DFT results

According to r2SCAN meta-GGA, the (110) surface of VTaC2 (vanadium tantalum carbide) (P4/mmm, No. 123) (6.5 Å film) has a density of electronic states g(E) within roughly 0.2 eV on either side of the Fermi level of 0.628 states/eV per atom. According to HSEsol, the (11-20) surface of TlIn2P3 (thallium indium phosphide) (P3m1, No. 156) (8.4 Å film) has a theoretical E_gap of 1.57 eV. According to MACE-MPA-0 (machine-learned potential), neutral copper at an interstitial site in B1 lead monotelluride (32-atom cell, Te-rich) has a defect formation enthalpy ΔHf of 0.55 eV. According to DFT (PBEsol), the (010) surface of C54 TiGe2 (Fddd) (6.4 Å film) has a work function Φ of 4.64 eV.